Compound, Space group, Case, Functional, Remark, top zone-centre optical mode [cm⁻¹]
ordered Hf0.5Zr0.5, P-6m2, -3% biaxial strain in the (0001) plane, r2SCAN, without LO-TO splitting, 130
ordered CdSe0.5Te0.5, R3m, -1% biaxial strain in the (0001) plane, bond-order (force field), without LO-TO splitting, 217